Task: estimate the LDA result for the Mg-In-Ga compound Mg6In2Ga (No. 71) (remark: doubtful: it includes the strain energy of another functional's geometry).
Answer: energy of mixing ΔE_mix (reference states: Mg8Ga and In8Ga, both in space group I4/mmm) -92.86 meV/atom